Relaxed structures from a DFT study of Pb on Bi's site in BiSbTe3 (P2/m)

They can include metastable forms and reference structures, such as a clean host or a free molecule. Learned potentials proposed many of the starting structures, and made any amorphous part.

A periodic cell (Bi9PbSb10Te30, charge -1), relaxed in r2SCAN+rVV10:
50
Lattice="-7.5259 8.6777 0.0044 5.0161 4.3389 10.3884 2.5098 8.6777 -10.3928" pbc="T T T"
Sb 1.294 10.864 -8.372
Bi -2.538 13.047 -8.349
Te 0.101 8.668 -6.706
Te 0.078 13.02 -6.716
Te 3.689 10.913 -6.579
Te -3.831 15.13 -6.594
Te -1.221 6.499 -3.765
Te -1.226 10.836 -3.767
Te -1.21 15.185 -3.777
Te 2.41 8.691 -3.705
Te -5.124 13.011 -3.702
Te 2.411 13.043 -3.69
Bi -2.502 17.324 -2.056
Sb 1.23 6.481 -2.011
Bi -2.517 8.663 -2.026
Sb -6.297 10.833 -2
Sb 1.244 10.847 -2.004
Bi -2.514 12.984 -2.033
Bi 5.049 13.01 -2.031
Sb 1.248 15.167 -2.004
Te 0.012 4.332 -0.011
Te -3.756 6.481 -0.038
Te 0.005 8.674 -0.019
Te 3.759 10.84 -0.017
Te -3.749 10.866 -0.041
Te 0.006 13.024 -0.025
Te 7.507 13.009 -0.026
Te -3.762 15.182 -0.014
Te 3.766 15.183 -0.02
Te -0.012 17.366 0
Sb -1.243 6.538 1.996
Bi 2.511 8.688 2.014
Sb -1.246 10.827 1.99
Sb 6.322 10.85 2.002
Bi 2.517 13.026 2.005
Sb -1.252 15.181 1.986
Bi 2.476 4.326 2.051
Pb -5.032 8.693 2.063
Te 1.224 6.515 3.744
Te 5.098 8.644 3.678
Te -2.352 8.666 3.695
Te 1.237 10.856 3.733
Te -2.417 12.978 3.678
Te 1.219 15.174 3.74
Te 3.801 6.493 6.613
Te -3.733 10.837 6.611
Te -0.078 8.697 6.696
Te -0.092 13.027 6.696
Bi 2.495 8.669 8.367
Sb -1.276 10.834 8.388

A periodic cell (Bi19PbSb20Te60, charge -1), relaxed in r2SCAN+rVV10:
100
Lattice="10.0357 4.3389 -10.3972 -2.5098 13.0166 10.3928 12.5419 4.3389 10.384" pbc="T T T"
Te 7.599 4.35 -6.687
Te 11.19 6.562 -6.59
Te 6.346 6.516 -3.76
Te 13.865 6.504 -3.765
Te 9.971 4.338 -3.7
Te 9.963 8.696 -3.686
Bi 5.019 4.322 -2.016
Sb 8.759 6.505 -1.999
Sb 16.314 6.522 -2.002
Bi 12.56 8.695 -2.042
Sb 8.777 10.846 -1.996
Te 3.776 2.188 -0.033
Te 7.533 4.343 -0.015
Te 3.762 6.507 -0.004
Te 11.295 6.51 -0.004
Te 7.525 8.675 0.002
Te 15.052 8.677 0
Te 11.291 10.846 0.003
Te 7.531 13.027 0.022
Te 15.05 13.005 -0.008
Bi 10.024 4.341 2.018
Sb 6.279 6.495 1.988
Sb 13.809 6.514 1.989
Bi 2.497 8.673 2.028
Bi 10.025 8.678 2.025
Bi 17.56 8.681 2.021
Sb 6.284 10.846 1.997
Sb 13.81 10.863 1.984
Sb 21.363 10.853 2.024
Bi 17.549 13.013 2.014
Sb 6.316 15.183 2.03
Sb 13.807 15.212 2.014
Bi 2.481 4.312 2.058
Bi 10.009 13.042 2.055
Pb 10.022 17.353 2.063
Te 5.081 4.329 3.694
Te 5.083 8.671 3.689
Te 12.611 8.684 3.685
Te 16.242 10.856 3.749
Te 5.076 13.012 3.693
Te 12.61 13.032 3.695
Te 20.128 13.033 3.681
Te 16.254 15.185 3.747
Te 12.678 17.359 3.721
Te 1.19 6.519 3.757
Te 8.709 6.504 3.75
Te 16.243 6.518 3.752
Te 8.716 10.84 3.754
Te 8.678 15.137 3.808
Te 3.832 6.502 6.632
Te 11.355 6.502 6.63
Te 3.831 10.838 6.638
Te 11.356 10.842 6.632
Te 3.828 15.181 6.634
Te 11.359 15.188 6.627
Te 18.885 15.187 6.637
Te 7.457 4.33 6.7
Te -0.068 8.677 6.708
Te 7.458 8.671 6.7
Te 14.984 8.676 6.695
Te 7.451 12.995 6.704
Te 14.987 13.016 6.695
Te 15.005 17.353 6.709
Bi 10.069 4.338 8.376
Sb 6.26 6.505 8.398
Sb 13.788 6.498 8.407
Bi 2.51 8.691 8.378
Bi 10.048 8.668 8.358
Sb 6.255 10.841 8.399
Sb 13.791 10.84 8.391
Sb -1.262 10.85 8.418
Bi 2.514 13.013 8.374
Bi 10.046 13.018 8.354
Bi 17.574 13.004 8.354
Sb 6.257 15.186 8.388
Sb 13.792 15.189 8.392
Bi 10.051 17.367 8.353
Bi 17.58 17.359 8.363
Te 12.525 4.341 10.364
Te 8.777 6.507 10.382
Te 12.546 8.679 10.387
Te 1.266 10.827 10.367
Te 8.783 10.849 10.385
Te 5.018 13.017 10.39
Te 12.542 13.019 10.383
Te 8.782 15.186 10.386
Te 16.307 15.187 10.389
Te 12.539 17.355 10.39
Te 16.299 19.529 10.386
Sb 11.299 10.849 12.383
Bi 7.516 13.019 12.418
Sb 3.767 15.157 12.415
Sb 11.303 15.193 12.377
Bi 15.041 17.359 12.414
Te 10.102 13.021 14.076
Te 6.215 15.196 14.144
Te 13.732 15.19 14.142
Te 10.099 17.359 14.078
Te 8.848 15.18 17.028
Te 12.474 17.35 17.094

A periodic cell (Bi9PbSb10Te30, charge -1), relaxed in HSE06:
50
Lattice="-7.5259 8.6777 0.0044 5.0161 4.3389 10.3884 2.5098 8.6777 -10.3928" pbc="T T T"
Sb 1.294 10.879 -8.378
Bi -2.543 13.049 -8.361
Te 0.101 8.679 -6.741
Te 0.074 13.029 -6.747
Te 3.659 10.943 -6.609
Te -3.86 15.113 -6.629
Te -1.207 6.495 -3.726
Te 2.418 8.682 -3.673
Te -1.211 10.834 -3.73
Te -5.126 13.003 -3.66
Te 2.402 13.038 -3.656
Te -1.197 15.188 -3.737
Sb 1.227 6.476 -2.004
Bi -2.511 8.662 -2.014
Sb -6.3 10.825 -1.99
Sb 1.247 10.837 -1.997
Bi -2.508 12.978 -2.02
Bi 5.056 13.009 -2.018
Sb 1.245 15.157 -1.997
Bi -2.495 17.319 -2.042
Te 0.013 4.332 -0.017
Te -3.75 6.474 -0.044
Te 0.002 8.671 -0.019
Te 3.755 10.841 -0.023
Te -3.74 10.871 -0.046
Te 0.008 13.025 -0.03
Te 7.495 13.006 -0.03
Te -3.76 15.182 -0.015
Te 3.764 15.183 -0.025
Te -0.012 17.364 0
Bi 2.466 4.329 2.036
Sb -1.239 6.55 1.993
Bi 2.506 8.694 1.998
Sb -1.244 10.833 1.984
Sb 6.321 10.855 1.992
Bi 2.512 13.028 1.99
Sb -1.247 15.189 1.974
Pb -5.034 8.698 2.052
Te 5.095 8.646 3.639
Te -2.42 12.986 3.643
Te 1.213 6.519 3.706
Te -2.327 8.676 3.671
Te 1.224 10.86 3.698
Te 1.204 15.176 3.702
Te 3.818 6.483 6.651
Te -0.074 8.69 6.731
Te -3.717 10.832 6.654
Te -0.091 13.016 6.731
Bi 2.496 8.667 8.379
Sb -1.276 10.825 8.398

A periodic cell (Bi9PbSb10Te30, net moment 1 μB), relaxed in HSE06:
50
Lattice="-7.5259 8.6777 0.0044 5.0161 4.3389 10.3884 2.5098 8.6777 -10.3928" pbc="T T T"
Sb 1.288 10.884 -8.364
Bi -2.542 13.047 -8.352
Te 0.1 8.676 -6.723
Te 0.076 13.029 -6.729
Te 3.659 10.93 -6.596
Te -3.862 15.109 -6.612
Te -1.202 6.503 -3.743
Te 2.42 8.685 -3.686
Te -1.207 10.839 -3.745
Te -5.122 13.01 -3.684
Te 2.405 13.035 -3.676
Te -1.189 15.191 -3.748
Sb 1.233 6.474 -2.015
Bi -2.508 8.663 -2.023
Sb -6.294 10.821 -2.009
Sb 1.251 10.833 -2.011
Bi -2.505 12.977 -2.029
Bi 5.059 13.01 -2.027
Sb 1.253 15.151 -2.01
Bi -2.488 17.322 -2.049
Te 0.012 4.331 -0.019
Te -3.752 6.474 -0.047
Te 0.001 8.672 -0.021
Te 3.756 10.843 -0.023
Te -3.743 10.868 -0.044
Te 0.007 13.025 -0.028
Te 7.498 13.009 -0.035
Te -3.761 15.181 -0.013
Te 3.765 15.184 -0.022
Te -0.011 17.359 0.003
Bi 2.466 4.329 2.044
Sb -1.244 6.555 2.001
Bi 2.502 8.69 2.004
Sb -1.249 10.843 1.998
Sb 6.313 10.859 2.005
Bi 2.508 13.027 2.003
Sb -1.248 15.194 1.985
Pb -5.044 8.694 2.067
Te 1.205 6.515 3.72
Te 5.096 8.65 3.658
Te -2.337 8.677 3.686
Te 1.213 10.85 3.715
Te -2.423 12.984 3.663
Te 1.199 15.171 3.72
Te 3.826 6.493 6.635
Te -3.712 10.839 6.642
Te -0.079 8.684 6.712
Te -0.094 13.012 6.712
Bi 2.503 8.673 8.368
Sb -1.268 10.822 8.386

A periodic cell (Bi9PbSb10Te30, charge -1), relaxed in DD-RSH-CAM:
50
Lattice="-7.5259 8.6777 0.0044 5.0161 4.3389 10.3884 2.5098 8.6777 -10.3928" pbc="T T T"
Sb 1.295 10.874 -8.375
Bi -2.54 13.049 -8.351
Te 0.102 8.675 -6.714
Te 0.077 13.024 -6.721
Te 3.669 10.936 -6.575
Te -3.851 15.117 -6.597
Te -1.213 6.495 -3.76
Te -1.215 10.834 -3.763
Te -1.202 15.187 -3.77
Te 2.415 8.685 -3.7
Te -5.127 13.005 -3.688
Te 2.403 13.042 -3.681
Bi -2.497 17.32 -2.052
Sb 1.226 6.479 -2.008
Bi -2.512 8.662 -2.024
Sb -6.302 10.829 -1.994
Sb 1.245 10.84 -2
Bi -2.51 12.98 -2.031
Bi 5.054 13.01 -2.029
Sb 1.244 15.162 -2
Te 0.012 4.333 -0.015
Te -3.751 6.475 -0.045
Te 0.002 8.672 -0.018
Te 3.757 10.84 -0.021
Te -3.743 10.87 -0.047
Te 0.007 13.024 -0.029
Te 7.499 13.006 -0.028
Te -3.761 15.181 -0.014
Te 3.765 15.185 -0.023
Te -0.011 17.364 0.001
Bi 2.47 4.328 2.047
Sb -1.238 6.546 1.996
Bi 2.508 8.692 2.008
Sb -1.243 10.831 1.987
Sb 6.323 10.853 1.997
Bi 2.513 13.027 2
Sb -1.246 15.186 1.978
Pb -5.034 8.697 2.063
Te 1.218 6.519 3.739
Te 5.097 8.644 3.667
Te -2.335 8.673 3.693
Te 1.229 10.859 3.731
Te -2.417 12.983 3.67
Te 1.209 15.175 3.735
Te 3.811 6.485 6.618
Te -3.724 10.832 6.619
Te -0.076 8.694 6.704
Te -0.094 13.019 6.704
Bi 2.496 8.667 8.369
Sb -1.278 10.828 8.394

A periodic cell (Bi9PbSb10Te30, net moment 1 μB), relaxed in DD-RSH-CAM:
50
Lattice="-7.5259 8.6777 0.0044 5.0161 4.3389 10.3884 2.5098 8.6777 -10.3928" pbc="T T T"
Sb 1.289 10.875 -8.36
Bi -2.538 13.047 -8.338
Te 0.105 8.673 -6.702
Te 0.084 13.024 -6.708
Te 3.673 10.912 -6.572
Te -3.852 15.124 -6.584
Te -1.206 6.505 -3.771
Te -1.21 10.84 -3.774
Te -1.19 15.188 -3.777
Te 2.412 8.687 -3.708
Te -5.125 13.015 -3.711
Te 2.41 13.035 -3.7
Bi -2.494 17.325 -2.065
Sb 1.233 6.477 -2.022
Bi -2.511 8.665 -2.038
Sb -6.293 10.827 -2.016
Sb 1.248 10.838 -2.017
Bi -2.509 12.981 -2.045
Bi 5.053 13.011 -2.043
Sb 1.255 15.156 -2.016
Te 0.011 4.333 -0.013
Te -3.758 6.483 -0.039
Te 0.003 8.672 -0.02
Te 3.758 10.843 -0.018
Te -3.752 10.861 -0.039
Te 0.006 13.024 -0.024
Te -3.763 15.181 -0.013
Te 3.767 15.183 -0.019
Te -0.009 17.359 0.001
Sb -1.246 6.548 2.006
Bi 2.506 8.686 2.022
Sb -1.248 10.839 2.001
Sb 6.314 10.857 2.012
Bi 2.512 13.027 2.02
Sb -1.249 15.19 1.993
Bi 2.474 4.327 2.06
Pb -5.046 8.693 2.085
Te 1.207 6.511 3.749
Te 5.104 8.647 3.681
Te -2.356 8.675 3.698
Te 1.219 10.849 3.739
Te -2.417 12.981 3.683
Te 1.202 15.168 3.748
Te 3.824 6.495 6.605
Te -3.717 10.843 6.612
Te -0.089 8.687 6.689
Te -0.099 13.017 6.69
Bi 2.502 8.671 8.352
Sb -1.271 10.826 8.379
Te 4.998 4.334 10.364
